DFT results

Formula	Case	Method	Remark	Change in ionization potential relative to the bare film (from the bulk VBM, averaged over both surfaces) [eV]
a free-standing (101) film of 8 cation layers cut from polar orthorhombic (Pca21) HfO2	polar axis c, with 2 × (OH⁻ added on the positive face and H⁺ added on the negative face) per 36 Å² cell	one-shot HSE06 on r2SCAN+rVV10 orbitals and geometries	not checked against measurements; sensitive to the arrangement of H	-1.39
unsupported 8-cation-layer ZrO2 (110) slab cleaved from the monoclinic P21/c phase	NH substituted for O on both faces, 1 per face per 39 Å² cell	one-shot HSE06 on r2SCAN+rVV10 orbitals and geometries	not checked against measurements; sensitive to the arrangement of H	-0.26